Simulation summary

Crystal & Space group & System & Functional & Result \\
\hline
CdZnSeTe & Cc, No. 9 & (010) surface plane, thickness t = 12.9 Å & optB88-vdW & VBM depth below vacuum 5.61 eV \\
Nb8FeS9 & R3m, No. 160 & close dopant pair & PET-OMat-S (machine-learned potential) & pair binding energy (negative = bound) 0.185 eV \\